Q: What does optB88-vdW give for a (10-10)-oriented slab of Nb3Ti3GeSi2 (ca. 12 Å thick, in the ordered crystal's own setting, outermost Si sites occupied by Pb)?
A: The workfunction is 4.38 eV.